First-principles data

α-cristobalite SiO2(101) with 4.9 single silanols per nm², band of the antisymmetric C-H stretch of CH3 bonded to Mo (one mode per cell) at the reacting site after the step O-MoCl4* + AlMe3 → O-MoMeCl3* + AlMe2Cl (earlier: MoCl5 binds at O-H and loses Cl as HCl), 1.6 nm² cell
functional: DFT (PBEsol)
remark: such values missed their lab check in r2SCAN+rVV10; the product may have lower forms
wave number (harmonic): 3084 cm-1

β-Si<sub>3</sub>N<sub>4</sub>(10-10) slab with 4.5 NH<sub>2</sub> and 4.5 NH surface sites per nm², reaction N-H* + WF6 → N-WF5* + HF (first ligand exchange), lateral cell size 1.32 nm²
functional: r2SCAN+rVV10
remark: other bonds change too; charges from the smooth valence density
QTAIM charge on the reacting N atom at the transition state: -1.62 e
QTAIM charge on the reacting H atom at the transition state: 0.61 e
QTAIM charge on the reacting W atom at the transition state: 3.21 e
QTAIM charge on the reacting F atom at the transition state: -0.73 e

the reaction Ru(cyclo[CH2CHCHCHCHCH])* → Ru* + cyclo[CH2CHCHCHCHCH]* on Al/Ru-terminated RuAl(110)
functional: rev-vdW-DF2
remark: DFT didn't follow the whole path; further bonds break past the saddle
d(Ru–C) at the transition state for the bond being cleaved: 2.59 angstrom
modulus of the imaginary harmonic frequency of the transition structure on a rigid slab: 76 cm-1
transition-state net Bader charge of the adsorbate: -1.14 e
zero-point vibrational energy correction to the forward reaction barrier: -0.12 eV

bare (110)-oriented Mo, band of the rock of CH2 bonded to C and three Mo (one mode per cell) at the reacting site before the step Et* + H* → C2H6 (earlier: C2H6 dissociates at a bond to H), A<sub>cell</sub> = 1.1 nm²
functional: DFT (PBEsol)
remark: such values missed their lab check in r2SCAN+rVV10
wave number (harmonic): 656 cm-1

Si nitride Si-N bond cleavage by H<sub>2</sub>PO<sub>4</sub>⁻ (SiH(OH)<sub>2</sub>-NHSiH<sub>3</sub> cluster, aqueous phase), associative pathway, 3 additional explicit waters, etchant concentration 1 mol/L
functional: ωB97M-V/C-PCM//B3LYP-D4
remark: this method missed its lab check
reactant-complex free energy at 25 °C, referenced to the free reactants: -1.0 kJ mol⁻¹
G(TS1) − G(separated reactants) for Si–O formation at 25 °C: 58.7 kJ mol⁻¹
ΔG(separated reactants → intermediate adduct) at 25 °C: 2.6 kJ mol⁻¹
ΔG<sub>PC</sub> relative to isolated reactants (T = 25 °C): -30.6 kJ mol⁻¹

rutile GeO<sub>2</sub> (#136), Ti<sub>i</sub>
functional: HSE06 + a hydrogenic model with r2SCAN's band mass
remark: a lower state may be missing; less sure for a partly filled d or f shell; the host's gap may be too narrow; this method missed its lab check
charge-state transition level (+2/+1) referenced to the VBM: 3.69 eV
charge-state transition level (+2/+1) under the CBM: 0.09 eV
charge-state transition level (+1/0) referenced to the VBM: 3.75 eV
charge-state transition level (+1/0) under the CBM: 0.02 eV

cubic Y<sub>2</sub>O<sub>3</sub> (#206), Au hopping between interstitial positions, path: the lowest for long-range travel, charge +1
functional: DFT (PBEsol)
remark: not checked against measurements
minimum eigenvalue of ΔP<sub>ij</sub> = P<sub>ij</sub>(saddle) − ⟨P<sub>ij</sub>(ground state)⟩, averaged over orientations, P being the elastic dipole tensor (positive for expansion): -4.7 eV
ΔP<sub>2</sub> (ΔP<sub>1</sub> ≤ ΔP<sub>2</sub> ≤ ΔP<sub>3</sub>), principal values of the saddle-point elastic dipole minus the orientation-averaged ground-state dipole, positive = expansive: 0.0 eV
ΔP<sub>max</sub>, largest principal elastic dipole of the transition state after subtracting the orientation-averaged ground-state dipole (positive for dilatation of the crystal): 1.2 eV

rearranged form of bare β-Ga2O3(010), then modified (O replaced by 2 Cl: 0.7 per nm²), recoil ejection of Cl from the surface, 5.854 eV primary knock-on atom Cl in the topmost position, 2 Cl–Ga bonds to the slab, directed along the normal toward vacuum, 1.37 nm² cell, 0 K, one simulation
functional: r2SCAN molecular dynamics
backward pull on the Cl atom 98.21 fs into the trajectory: 0.36 eV/Å

MgO (Fm-3m), Na on Mg's site next to a vacancy of Mg, charge +1, spin 2, about C2v symmetry, nucleus: Mg with 6 O at 2.00 to 2.23 Å, 4.7 Å from the atom with the most spin, mean of 2 alike
functional: PBEsol on HSE06 geometries
remark: the isotropic part lacks core polarization
²⁵Mg Fermi contact term a<sub>iso</sub>: 0.69 MHz
b(²⁵Mg) = (A∥ − a)/2: -0.13 MHz

one sulfur atom introduced into the amorphous Ti<sub>35</sub>Al<sub>15</sub>N<sub>50</sub> structure, in one cell, at the most stable site, with nearby atoms Ti 2.35, Ti 2.39, Ti 2.45, Ti 2.50, Al 2.54, Ti 2.60 Å away, without zero-point energy
functional: RPBE on rescaled r2SCAN geometries
remark: not checked against measurements; a site's energy may be too low, if the glass itself settled; a most stable site has a host atom moved to another place, and a lower one may have been missed; a learned potential made the glass
energy of solution per solute atom at the most favorable site with respect to gas-phase triplet S<sub>2</sub>: -2.26 eV

the gas-phase dissociation AsMe2(NEtMe) → AsMe(NEtMe) + CH3
functional: CCSD(T)//ωB97X-D3(BJ)
remark: not checked against measurements
BDE(0 K): 2.61 eV

reaction Si2Cl6* → SiCl2SiCl3* + Cl* on Si-terminated IrSi(011) (axes b < a < c) precovered with 2.5 CH2CHCH2 per nm², lateral cell area: 1.57 nm²
functional: rev-vdW-DF2
remark: this method missed its lab check on clean surfaces' barriers; the barrier may be too high, as the path starts above the reactants' lowest state
intrinsic activation energy of the surface step, from the adsorbed reactant: 1.15 eV
E<sub>a</sub>,app (from the gas-phase reactant): 0.63 eV
E<sub>TS</sub>(covered) − E<sub>TS</sub>(clean), both relative to the gas phase: 0.51 eV

indium zinc oxide (amorphous, 1 In per 2 Zn), Zn atom (bonded to 3 O; to 4 O without the defect; 2.43 Å from the defect) at an O vacancy holding one H (charge +1; as H on metal; the missing O was bonded to 5 Zn; nearest metals Zn at 1.9 Å, Zn at 2.0 Å, Zn at 2.1 Å, Zn at 2.4 Å and Zn at 2.5 Å)
functional: HSE06 on r2SCAN geometries
remark: such values missed their lab check; a learned potential made the glass
C_Q (e²qQ/h) of ⁶⁷Zn: 52.2 MHz

Si<sub>2</sub>N<sub>2</sub>O, recoil event initiated on the oxygen sublattice, Si2N2O-type structure (a > b > c), 2 Si neighbours, 200 atoms, 0 K, knock-on launched ≈3° from [010], 74° off the nearest bonded-neighbour direction, 1.6 Å impact parameter with the Si atom 0.4 Å ahead
functional: r2SCAN molecular dynamics
max. KE of any other atom (E<sub>PKA</sub> = 11.9 eV): 0.9 eV
max. KE of any other atom (E<sub>PKA</sub> = 14.3 eV): 0.9 eV
max. KE of any other atom (E<sub>PKA</sub> = 17.2 eV): 0.8 eV
max. KE of any other atom (E<sub>PKA</sub> = 18.8 eV): 1.5 eV
max. KE of any other atom (E<sub>PKA</sub> = 20.6 eV): 3.8 eV

abstraction reaction IrF<sub>6</sub> + GeH<sub>3</sub> → IrF<sub>5</sub> + GeH<sub>3</sub>F in the gas phase
functional: PBE0-D3(BJ)//ωB97X-D3(BJ)
remark: the same calculation in ωB97M-V missed its lab check on transition metals' reaction enthalpies; a ground state's spin is unsure; strong spin-orbit coupling is left out
Δ<sub>r</sub>H(298 K): -186.8 kJ mol⁻¹

RuO<sub>4</sub> adsorption complex on clean Pd(111), undissociated, 0.95 molecules/nm²
functional: vdW-DF2
shortest O-Pd bond length between adsorbate and surface: 2.12 angstrom